First-principles data

With GGA-PBEsol, we obtain for Ni diffusion along the Σ7 (321)[-111] symmetric tilt grain boundary in bcc W (remark: the same calculation in r2SCAN missed its lab check) a segregation energy from its most stable site in bulk W (negative if bound) of -1.36 eV. Calculations on the reaction [CH3O3S]* + HfCl4 → Cl* + [CH3O3S]HfCl3* at a full inhibitor layer of methanesulfonic acid (bound by MeSO3H → CH3SO3* + ½ H2; 5.7 per nm²) on clean Ru(0001) surface (lateral cell area: 1.57 nm²) with rev-vdW-DF2//r2SCAN+rVV10 (remark: not checked against measurements; the top may be a constrained point on the way into the layer) yield a transition-state energy (relative to the separated reactants) of -0.04 eV. Calculations on MoF6 adsorbed on Si-terminated Mo3Si(110) with optB88-vdW//rev-vdW-DF2 (remark: the same calculation in rev-vdW-DF2 missed its lab check) yield an adsorption energy (negative if bound) of -2.22 eV and a formation energy (against Mo(s), HF(g) and H2(g)) of -4.10 eV. Calculations on the point defect Pd_Zr in monoclinic zirconium dioxide (most favourable atomic arrangement for each defect charge) with HSE (remark: the supercell may bias an open shell's anisotropy; not checked against measurements) yield a transition level above the valence band top at a hydrostatic volume change of -1.5% (0/-1) of 2.395 eV, a transition level above the valence band top at a hydrostatic volume change of +1.5% (0/-1) of 2.228 eV, a transition level above the valence band top at -2% biaxial strain in the (001) plane (0/-1) of 2.637 eV, a transition level above the valence band top at +2% biaxial strain in the (001) plane (0/-1) of 2.025 eV, a transition level above the valence band top at -1% strain under uniaxial stress along [100] (0/-1) of 2.367 eV and a transition level above the valence band top at +1% strain under uniaxial stress along [100] (0/-1) of 2.242 eV. With HSE06 (partly with r2SCAN force constants) + T-matrix and Boltzmann transport, we obtain for interstitial Mn in C (Fd-3m) (charge +1, no free-carrier scattering, 1e20 defects/cm³) (remark: the same calculation in r2SCAN missed its lab check on dopants that give free carriers; from a small supercell, whose images affect the defect strongly) a mean phonon-defect scattering rate (4 THz) of 19 ns⁻¹, a mean phonon-defect scattering rate (6 THz) of 820 ns⁻¹, a mean phonon-defect scattering rate (8 THz) of 270 ns⁻¹, a mean phonon-defect scattering rate (12 THz) of 300 ns⁻¹, a mean phonon-defect scattering rate (16 THz) of 210 ns⁻¹ and a mean phonon-defect scattering rate (24 THz) of 190 ns⁻¹. With PBE0-D3(BJ) on r2SCAN+rVV10 geometries, we obtain for one HF molecule in amorphous SiBCN with 8 at.% H (Si28B24N54C8H10 model) (most stable location in one simulation box, center-to-nearest-atom distance in undisturbed glass: 1.91 Å, shortest contact: H···N 1.51 Å) (remark: not checked against measurements; the glass is a bond-switching model; for the intact gas, which may also react with the glass) a solution energy (from the free gas, negative if bound) of -0.69 eV. Calculations on an O atom (bonded to 1 In, 1 Ga and 1 Zn at 1.83 to 2.22 Å) in a-In–Ga–Zn–O with cation ratio In:Ga:Zn = 3:2:1 (non-defective cell, melt-quench realization 1) with r2SCAN with semicore states (remark: such values missed their lab check; a learned potential made the glass) yield a quadrupole coupling C_Q of ¹⁷O of 5.62 MHz. Calculations on off-center O on Cu's site in Cu2Al3 (P-3m1) with r²SCAN (remark: another form has nearly the same energy) yield a relaxation volume (180-site supercell) of 0.2 Å³, a distance from the defect atom to the nearest Al atom of 1.80 Å, a displacement of the O defect atom from the center of its site of 1.47 Å and a Bader charge of the O defect atom of -1.84 e. With RPBE-D3//r2SCAN+rVV10, we obtain for Al(NMe2)3 adsorbed on bare Si(100), with buckled dimers (p(2×2)) (coverage 0.85 per nm², intact) (remark: the same calculation in r2SCAN+rVV10 missed its lab check; counts from the monomer, though the vapour can be largely dimers) an adsorption energy (negative if bound) of -3.26 eV. Calculations on SiHCH3* → SiCH3* + H* on the Si-terminated TaSi2(10-12) surface with RPBE//rev-vdW-DF2 (remark: the surface itself rearranges) yield an activation barrier from the adsorbed reactant of 0.05 eV. With LAK on r2SCAN geometries, we obtain for a Zn atom (bonded to 4 O at 1.94 to 2.04 Å) (the 2nd highest in coupling of 3 such) in low-density a-InGaZnO4 model with ρ = 5.53 g·cm⁻³ (non-defective cell, melt-quench realization 1) (remark: such values missed their lab check; a learned potential made the glass) a quadrupole coupling C_Q of ⁶⁷Zn of 12.8 MHz. Experimentally, Zr2Al (P63/mmc) has a = 4.882, c = 5.918 Å (C7). Calculations on B82-Zr2Al with r²SCAN yield a lattice constant a of 4.901 Å and a lattice constant c of 5.932 Å.